| formula | space group | case | theory | result |
|---|---|---|---|---|
| Mn<sub>2</sub>In<sub>2</sub>O<sub>7</sub> | Fd-3m | (1 1 0) surface, terminated by a half layer of MnIn over 2 O | r²SCAN+U | magnetic moment within the atomic spheres of the uppermost Mn atoms 2.37 μB |
| ZrMnRh2 | P4/mmm | (001) surface, ending in half a plane of ZrMn over 2 Rh | r2SCAN | magnetic moment within the atomic spheres of the uppermost Mn atoms 4.19 μB; magnetic moment within the atomic spheres of the uppermost Rh atoms 0.32 μB |
| Eu<sub>3</sub>Al<sub>2</sub>P<sub>4</sub> | C2/c | (1 0 1) surface, terminated by Al over P | r2SCAN | magnetic moment within the atomic spheres of the uppermost Eu atoms 6.85 μB |
| Heusler Co<sub>2</sub>NbGa | - | (1 1 1) surface, terminated by a half layer of Ga over Co | r2SCAN | magnetic moment within the atomic spheres of the uppermost Co atoms 1.30 μB |